First-principles data

r2SCAN+rVV10 on rev-vdW-DF2 geometries run on bare (0001)-oriented cobalt surface, ordered monolayer of the phosphonic acid C4H11O3P (R-PO(OH)2 → RPO3H* + ½ H2, R = butyl), packing density 4.76 molecules/nm², 1 per supercell (remark: not checked against measurements; uncertain by about 0.2 μB) finished: change in the ferromagnetic slab's spin magnetic moment on monolayer formation = 0.3 μB per molecule
ωB97M-V//ωB97X-D3(BJ) run on gaseous TaCl4(OMe), name: tetrachloro(methoxo)tantalum (remark: not checked against measurements) finished: vertical ionization energy = 10.81 eV, adiabatic ionisation potential (AIP) = 9.79 eV, electron affinity (vertical) = 1.43 eV, adiabatic electron affinity EA_ad = 2.27 eV, anion vertical electron detachment energy (VEDE) = 2.58 eV
rev-vdW-DF2 run on β-Si3N4(0001) (NH2: 6.0 nm⁻², NH: 6.0 nm⁻²), band of the rock of NH2 bonded to two Si (one mode per cell) at the reacting site before the step N-MoF5* + NH3 → N-MoF4(NH2)* + HF (earlier: MoF6 binds at N-H and loses F as HF; one surface proton had also moved), simulation cell of 1.5 nm² (remark: such values missed their lab check in r2SCAN+rVV10; less sure, as it couples to atoms that were held) finished: harmonic frequency = 770 cm^-1
RPBE on r2SCAN geometries run on interstitially incorporated B in amorphous W2N, starting positions at the largest voids, after relaxation, mean over sites (remark: not checked against measurements; a learned potential made the glass; the glass settled further at some sites) finished: solution energy with respect to elemental bulk B = 0.29 eV
DD-r2SCAN run on rock-salt magnesium monoxide, Li replacing Mg adjacent to a vacancy on the O sublattice (Li(Mg)–V(O)), most stable geometry for each charge state (remark: not checked against measurements) finished: V_rel (q = 0) = 0.8 Å^3
B3LYP-D4/C-PCM run on first intermediate in the aqueous cleavage of the Sn-O bond of Sn(OH)3-OGa(OH)2(H2O) (a cluster model of an oxide of In, Ga, Zn or Sn, such as IGZO or ITO) by HCl, 3 further explicit waters, etchant at 1 mol/L, its parts already together, a path on which the metal first binds the new group; at this point: with the bond whole and a new group other than water on the metal finished: distance between the central Sn and the leaving O = 2.015 Å, tin–chlorine distance in the new bond = 2.453 Å, angle between the newly formed bond and the leaving-group bond = 91 deg
HSE run on underdense amorphous InGaZnO4 of density 5.53 g/cm³, O vacancy (charge +1; the missing O was bonded to 2 In, 1 Ga and 1 Zn; nearest metals Ga at 1.7 Å, Zn at 2.0 Å, In at 2.5 Å, In at 2.9 Å and Ga at 3.2 Å) (remark: not checked against measurements; a learned potential made the glass) finished: ΔE vs. the mean of the q+1 and q−1 charge states (state q never stable if ΔE > 0) = 0.79 eV
ωB97M-V/SMD//B3LYP-D4 run on the second intermediate in the aqueous cleavage of the Sn-O bond of Sn(CH3)(OH)2-OSn(OH)2CH3 (a cluster model of a tin-oxo resist) by NH3, 3 further explicit waters, etchant at 1 mol/L, a path on which the metal first binds the new group; at this point: with the bond whole and a new group other than water on the metal finished: Wiberg bond order between the central Sn and the leaving O = 0.43, IAO charge on the central Sn atom = 1.83 e, partial charge on the leaving oxygen from intrinsic atomic orbital analysis = -0.88 e, Wiberg bond order of the new Sn–N bond = 0.37
PBE0-D3(BJ)//ωB97X-D3(BJ) run on F⁻ + TiHF⁺ ion-pair channel of gas-phase TiHF2 under electron impact (remark: not checked against measurements) finished: 0 K thermochemical limit for the reaction = 10.67 eV
r2SCAN+rVV10 run on tetragonal P4mm KNbO3(001) ferroelectric capacitor with Au(001) electrodes under short-circuit boundary conditions, 17 cation planes thick, ending in KO, fcc Au strained to fit the film, abrupt single-domain model (remark: this method missed its lab check; a band edge is near the Fermi level in r2SCAN+rVV10, so carriers may spill into the film; includes any change in the interface's bonding) finished: switching-induced shift of the electron injection barrier (P away from minus toward the electrode) = 0.42 eV, change in electron Schottky barrier height on polarization reversal, scaled to a thick film (P away from minus toward the electrode) = 0.51 eV, eff. screening length = 0.060 Å
r2SCAN+rVV10//rev-vdW-DF2 run on CCHCCHC adsorbed on Rh(111) (remark: the same calculation in rev-vdW-DF2 missed its lab check; the slab's lower magnetic state isn't used) finished: formation energy (reference species: CH4(g), H2(g)) = 6.33 eV
HISS run on threefold-coordinated Ga with a dangling bond, bonded to two As and one O, near the interface of Al2O3 on the Ga-terminated GaAs(001) surface, 0.5 Å into the GaAs from interface 2, the lower cation-terminated (001) face of GaAs against Al2O3, total charge 0, reaction: among the atoms of Ga• + HCl, a step that breaks Ga-As, O-Al, O-Al and O-H and forms Ga-H, Al-O and O-Al (remark: one path at one site in one model; an end point may not be fully relaxed; may include a change elsewhere in the stack; the path dips below its end; not checked against measurements) finished: final-state energy relative to the isolated neutral dangling bond and gas-phase HCl = -0.16 eV